First-principles data

Calculations on a surface Zn atom (bonded to 3 O, and to C of the adsorbate; 1.0 Å below the adsorbate-free surface's top heavy atom) beside intact adsorbed AlEt3 on clean a-InGaZnO₄ slab (coverage 0.86 per nm²) with HSE06 ΔSCF on r2SCAN+rVV10 geometries (remark: its lab check passed, but had no case like this; one small patch, and a learned potential made the glass; at best metastable, as a reacted form is lower) yield an EB(Zn 2p3/2) − EB(substrate Zn 2p3/2) of 0.64 eV.